Simulation summary

At the r2SCAN on HSE06 geometries level, a copper atom occupying a gallium lattice site (CuGa) in alpha-gallium nitride (charge +1, spin 3/2, about C3v symmetry, nucleus: N with 1 Cu at 1.96 Å and 3 Ga at 1.97 Å, 1.96 Å from the atom with the most spin) shows a quadrupole coupling eQVzz/h of ¹⁴N of 1.23 MHz and a net spin on the atom (in its Voronoi cell) of 0.367 electrons.
At the r2SCAN on HSE06 geometries level, P on N's site in β-Si3N4 in P63/m (charge -1, spin 1/2, on the N site with 3 Si at a mean 1.74 Å, about C1 symmetry, nucleus: N with 3 Si at 1.70 to 1.75 Å, 1.75 Å from the atom with the most spin) (remark: this charge is never the stable one; the sign means little, as η is near 1) shows a quadrupole coupling eQVzz/h of ¹⁴N of -1.34 MHz.
According to r2SCAN on HSE06 geometries, the complex formed by a silicon-site vacancy and a fluorine atom occupying an oxygen lattice site (VSi–FO) in sinoite (disilicon dinitride oxide) (charge -1, spin 1, about C1 symmetry, nucleus: N with 2 Si at 1.64 to 1.65 Å, 3.1 Å from the atom with the most spin) has a quadrupole coupling eQVzz/h of ¹⁴N of -1.91 MHz and a net spin on the atom (in its Voronoi cell) of 0.200 electrons.
At the r2SCAN on HSE06 geometries level, the complex formed by an aluminum-site vacancy and a carbon atom occupying a nitrogen lattice site (VAl–CN) in wurtzite aluminum nitride in P6_3mc, #186 (charge -1, spin 1/2, about Cs symmetry, nucleus: N with 3 Al at 1.80 to 1.83 Å, 3.44 Å from the atom with the most spin, mean of 2 alike) (remark: this charge is never the stable one) shows a quadrupole coupling eQVzz/h of ¹⁴N of 0.87 MHz and a net spin on the atom (in its Voronoi cell) of 0.075 electrons.
According to DD-PBE0 on HSE06 geometries, a boron-site vacancy (VB) in h-boron nitride (at the measured lattice, charge -2, spin 1/2, about Cs symmetry, nucleus: N with 2 B at 1.39 to 1.40 Å, with the most spin, mean of 2 alike) (remark: the sign means little, as η is near 1) has a quadrupole coupling eQVzz/h of ¹⁴N of -0.79 MHz.